| Formula | System | Method | Remark | Thermochemical onset at 0 K [eV] |
|---|---|---|---|---|
| the gas-phase dissociative ionization e⁻ + SnCl(NMe2)2 → SnCl(NMe2)⁺ + NMe2 + 2 e⁻ | - | B2GP-PLYP-D3(BJ)//ωB97X-D3(BJ) | not checked against measurements; a structure keeps a stray imaginary mode | 8.57 |
| the gas-phase dissociative ionization e⁻ + NFBr2 → NFBr + Br⁺ + 2 e⁻ | - | r2SCAN-D4//ωB97X-D3(BJ) | not checked against measurements | 12.88 |
| gas-phase ion-pair formation e⁻ + Ti(OiPr)3 → Ti(OiPr)2⁺ + OiPr⁻ + e⁻ | - | B2GP-PLYP-D3(BJ)//ωB97X-D3(BJ) | not checked against measurements | 9.11 |
| gas-phase dissociative ionization e⁻ + tBuOH → CH3C(CH2)(CH3)OH + H⁺ + 2 e⁻ | parent molecule: tert-butanol | r2SCAN-D4//ωB97X-D3(BJ) | - | 17.72 |
| gas-phase dissociative ionization e⁻ + Sb(iPr)Cl2 → SbCl2 + iPr⁺ + 2 e⁻ | - | CCSD(T)//ωB97X-D3(BJ) | not checked against measurements | 9.75 |
| gas-phase negative ion formation via e⁻ + ZrCl2Br → ZrCl2⁻ + Br | - | B2GP-PLYP-D3(BJ)//ωB97X-D3(BJ) | not checked against measurements | 3.19 |
| gas-phase ion-pair formation e⁻ + TiCl2(NEt2) → TiCl(NEt2)⁺ + Cl⁻ + e⁻ | - | ωB97M-V//ωB97X-D3(BJ) | not checked against measurements | 7.49 |
| the gas-phase dissociative electron attachment e⁻ + Ru(CO)3(NMe3) → Ru(CO)3⁻ + NMe3 | - | ωB97M-V//ωB97X-D3(BJ) | not checked against measurements | -0.06 |
| gas-phase dissociative electron attachment e⁻ + GaMeI2 → GaI2 + CH3⁻ | - | r2SCAN-D4//ωB97X-D3(BJ) | not checked against measurements | 2.85 |
| gas-phase negative ion formation via e⁻ + IrOBr3 → IrBr3⁻ + O | - | PBE0-D3(BJ)//ωB97X-D3(BJ) | not checked against measurements; a ground state's spin is unsure | 0.65 |
| gas-phase dissociative electron attachment e⁻ + GeEt2Cl2 → GeEtCl2 + C2H5⁻ | - | B2GP-PLYP-D3(BJ)//ωB97X-D3(BJ) | not checked against measurements | 3.55 |
| the gas-phase dissociative ionization e⁻ + WHCl2 → WCl2 + H⁺ + 2 e⁻ | - | B2GP-PLYP-D3(BJ)//ωB97X-D3(BJ) | not checked against measurements; a ground state's spin is unsure | 16.52 |